Calculated properties

compound	symmetry	system	theory	remark	midgap formation energy [eV]
thortveitite (scandium pyrosilicate)	C2/m	substitutional magnesium impurity at the scandium site, at the chemical potential limit most favorable to the defect	r2SCAN with HSE06 band edges	further charges may be stable	0.02
monoclinic NaZnPO4 (sodium zinc orthophosphate)	P2_1/c	substitutional manganese impurity at the zinc site, at the chemical potential limit most favorable to the defect	r2SCAN with HSE06 band edges	-	0.22